We ran r²SCAN on LaAu (Pnma) and found that its volume is 27.6 Å³ per atom.
We ran PBEsol on TaFeGa5 (P4/mmm) and found that its volume is 15.2 Å³ per atom.
When Hf substituting for Ba in BaLaTi2O6 (P4/mmm) (1 in 4) is calculated with HSE06, the substitution energy is 5.39 eV.
When a (010) film of TiMo3 (about 9 Å thick ({110} on the underlying cubic axes)) is calculated with HSE06, the density of states within about 0.2 eV of the Fermi level is 0.715 states/eV per atom.